Calculated properties

B4 Os1 Pu1 (Cmmm, no. 65) / DFT (PBEsol) (remark: not the ground state) / calculated band gap: 0.0 eV
Ti2Pt2InBi (I-42d) / r2SCAN meta-GGA / mean atomic volume: 20 Å3/atom
Ir1 Mg1 Sc1 Zr1 (110) (F4̄3m, no. 216), film thickness 4.7 Å / r2SCAN meta-GGA / avg. NN distance rNN: 2.684 angstrom / film thickness measured between the outermost atomic centers: 2.972 angstrom / minimum interatomic distance: 2.565 angstrom
Ba1 Bi1 Ca1 Cu1 O5 (P4mm, no. 99), neutral Ca antisite on the Ba site, 36-atom cell, μi = μi(pure element) / SCAN+rVV10 (remark: doubtful: it includes the strain energy of another functional's geometry) / E_f: 0.4 eV
Co3 Fe3 Ni2 Pt2 (110) (P4mm, no. 99), film thickness 3.9 Å / HSE06 hybrid DFT / calculated band gap: 0.0 eV
ordered Al₀.₅In₀.₅As₀.₂₅Sb₀.₇₅ (C2, no. 5) / HSE12 (remark: doubtful: it includes the strain energy of another functional's geometry) / enthalpy of mixing ΔH_mix from the I4̄2m end members In₄AsSb₃ and Al₄AsSb₃: 0.310 meV/atom
Pd1 Pt1 Sc1 Zn1 (100) (I4̄m2, no. 119), film thickness 8.2 Å / DFT (PBEsol) / electron work function: 4.1 eV
Sc2PdSi2 (P4/mbm), (100) surface, 9.5 Å film / HSE06 hybrid DFT / calculated band gap: 0.0 eV
In4AlN5 (Cm) / r2SCAN meta-GGA / a-axis lattice constant: 11.42 angstrom / lattice parameter b: 3.429 angstrom / lattice parameter c: 8.450 angstrom
sulvanite-type Cu₃VTe₄, Pt dopant on a Cu site, 1/12 substitution / r2SCAN meta-GGA / a-axis lattice constant: 5.915 angstrom / average distance from the impurity site to the 4 nearest atoms: 2.611 angstrom / atomic volume change ΔΩ/Ω0: 0.469 %
SrZnBiSb (I4/mmm) / r2SCAN meta-GGA / mean atomic volume: 29 Å3/atom
Zr2PbO2 (I4/mmm), neutral Pb vacancy, 25-atom cell / DFT (PBEsol) / density of states within about 0.4 eV of the Fermi energy: 0.490 states/eV per atom
CoNi2 (Immm) / r2SCAN meta-GGA / density of states within about 0.4 eV of the Fermi energy: 0.898 states/eV per atom / spin polarisation in the vicinity of the Fermi level: -69.63 % / highest spin magnetic moment among all atomic sites: 2.022 μ_B
Sc7 Si1 Zr1 (Fmm2, no. 42) / MACE-MPA-0 (machine-learned potential) / mean atomic volume: 22 Å3/atom
C5 Si3 Ti1 W1 (P3m1, no. 156), B dopant on a C site (next to 1 Si and 3 Ti), 1/20 substitution / HSE06 hybrid DFT (remark: doubtful: the cells may differ in a second way, such as a distortion that only some of them made, so their differences needn't come from the stated change) / substitution energy E_sub: 1.7 eV
ordered Ta₀.₅Nb₀.₅P (Pc, no. 7), Sb dopant on a P site (next to 1 Nb and 5 Ta), 1/16 substitution / DFT (PBEsol) / substitution energy E_sub: 2.8 eV
O6 Ru1 Sn1 Sr2 (C2/m, no. 12) / r2SCAN meta-GGA / formation energy: -2.2 eV/atom
B1 Ti1 (Cmcm, no. 63) / HSEsol / calculated band gap: 0.0 eV [measured: B1 Ti1 (Pnma): band gap = 0 eV (a metal, no gap)]
tetragonal SiS2 (I-42d), Ge substituting for Si, 1 in 16 / rev-vdW-DF2 / calculated maximum bandgap in the neighbourhood of the Fermi energy: 2.917 eV / calculated gap between the highest occupied and lowest unoccupied levels: 2.917 eV
Ga1 La1 Pd1 (P6̄m2, no. 187), In dopant on a Ga site, 1/12 substitution / r2SCAN meta-GGA / density of states within about 0.4 eV of the Fermi energy: 0.710 states/eV per atom
Pb2Sn2SeS3 (Cm) / PET-OMat-S (machine-learned potential) / mean atomic volume: 27 Å3/atom
Al2 Ru1 (I4/mmm, no. 139), Hg dopant on an Al site, 10% Hg doping / PBEsol+SOC / calculated gap between the highest occupied and lowest unoccupied levels: 0.000 eV
Al1 As5 Ga5 P1 (Cm, no. 8), neutral As vacancy (site 4 of 5), supercell of 36 atoms / WC / calculated maximum bandgap in the neighbourhood of the Fermi energy: 0.383 eV / calculated gap between the highest occupied and lowest unoccupied levels: 0.000 eV
Ag1 La1 Se3 Sr1 (P2₁/m, no. 11) / r2SCAN+SOC / average electron effective mass: 0.54 m_e